non-crystalline InGaZnO4 formed by cooling at 3 kelvin per picosecond, In atom (with a share of the trapped electrons; neighbours O at 2.09, 2.11, 2.14 and 2.33 Å; nearest metal Ga at 2.63 Å; 1.98 Å from the defect) at an O vacancy holding one H (charge -1; as H on metal; the missing O was bonded to 2 In, 1 Ga and 1 Zn; nearest metals Zn at 1.7 Å, Ga at 1.7 Å, In at 2.0 Å, In at 2.3 Å and Zn at 3.2 Å)
functional: LAK ΔSCF on r²SCAN geometries
remark: not checked against measurements; a learned potential made the glass; it may ionize in a larger cell; metals trap two of the electrons, and in HSE06 such forms are almost never as stable as charge +1; without the cell's charged background, about 0.2 eV higher per unit of positive charge
core-level In 3d binding-energy shift (relative to its element's mean in the defect-free film): -0.53 eV